First-principles data

ωB97M-V/C-PCM//B3LYP-D4 predicts that the transformation of HCl plus Hf(OH)(OSiH3)3 into SiH3(OH) plus HfCl(OH)(OSiH3)2 under aqueous conditions (undissociated molecules at 1 mol/L in pure water, no explicit solvent) (remark: checked against only a few measurements) has a ΔrG(25 °C) of -17.0 kJ mol⁻¹. DD-r²SCAN predicts that Ca on Ga's site next to interstitial Li in wurtzite GaN (P63mc) (in its lowest form at each charge) (remark: not checked against measurements) has a (0/+) thermodynamic transition level above the valence band edge of 0.60 eV, a shift per unit pressure of the (+1/0) defect level measured from the valence band edge, ET − EV of 7 meV/GPa and a pressure dependence of the (+1/0) level depth below EC, d(EC − ET)/dP of 31 meV/GPa. harmonic transition-state theory on optB88-vdW//rev-vdW-DF2 predicts that the loss of one O atom from adsorbed HCHO to the Mo(110) surface, leaving CH2* and O*, at an iodine precoverage of 6.2 atoms per nm² (1.12 nm² cell) (remark: the same calculation in rev-vdW-DF2 missed its lab check on clean surfaces' barriers; any barrier to entering the layer is left out) has a log10 γ (reaction probability per gas-phase collision with the surface, no blocking by the layer, 300 °C) of 0.0. r²SCAN ΔSCF on r²SCAN+rVV10 geometries predicts that a C atom (bonded to H and 2 C, and to Pd of the surface; one of 3 alike) of intact adsorbed pyridine on adsorbate-free Pd(111) (coverage 0.95 per nm²) (remark: its lab check passed, but had no case like this) has a C 1s binding energy (referenced to the Fermi level, calibrated to one measured line) of 284.22 eV. HSE06 (relaxed in HSE06) + transition-state theory with r²SCAN prefactors gives H_i in amorphous InGaZnO4 with a low mass density of 4.75 g/cm³ (mean over sites) (remark: a learned potential made the glass; not checked against measurements; in r2SCAN it would probably ionise first at some sites; a larger cell would probably lower r2SCAN's barrier at some sites) a common logarithm of the jump frequency in s⁻¹, lowest-barrier step from H on a metal to a hydroxyl group, charge -1, 100 °C of -1.3, a common logarithm of the jump frequency in s⁻¹, lowest-barrier step from H on a metal to a hydroxyl group, charge -1, 250 °C of 2.9 and a common logarithm of the jump frequency in s⁻¹, lowest-barrier step from H on a metal to a hydroxyl group, charge -1, 400 °C of 5.3. r2SCAN gives AlP (F-43m) with 6.25% of the P atoms replaced by Si (1.5×10²¹ cm⁻³) (periodic array of neutral dopants, at the undoped r2SCAN lattice, site symmetry -43m) (remark: not checked against measurements) an avg. NN bond length at the Si atom of 2.416 Å, a Si off-centering distance of 0.00 Å and an average nearest-neighbor distance of the replaced atom in the undoped crystal of 2.372 Å. ωB97M-V//r²SCAN+rVV10 gives the ligand transfer F* + Al(C2H5)3 → C2H5* + AlF(C2H5)2, which hands C2H5 to a top Mg atom (originally bonded to 5 F) on MgF2(110) surface (1.58 nm² cell) (remark: not checked against measurements) an adsorption energy E_ads prior to reaction, with negative values for exothermic adsorption of -1.83 eV, a reaction energy at infinite separation of both reactants and products of 1.64 eV, a reaction energy before product desorption, relative to the separated reactants of -1.11 eV, an E_des of the gaseous product of 2.75 eV and an energy change of reaction at infinite separation of reactants and products, using the lowest-energy form of the surface found of 1.37 eV. RPBE//r²SCAN+rVV10 predicts that the removal of one surface atom as H2O(g) on initially bare hexagonal La2O3(0001), after adsorbing 1.7 HBr per nm² (1.20 nm² cell) (remark: not checked against measurements; an upper bound) has a minimum removal energy over the sites sampled, any ligands coming from the surface of 0.95 eV.